{"formula": "Ni3Sn4", "sg": "C2/m", "xc": "PBEsol", "remark": "not checked against measurements", "e-ph coupling constant": 0.246, "xx component of the transport electron-phonon coupling constant λtr (along a)": 0.254, "yy transport coupling constant λtr, with y parallel to b": 0.253, "λtr,zz": 0.256, "Allen-Dynes logarithmic average phonon frequency [meV]": 14.2}